r²SCAN gives PtIn4 intermetallic (P4/mmm) an interband imaginary permittivity ε″ at 3 eV of 8.8 and an interband imaginary permittivity ε″ at 5 eV of 4.6.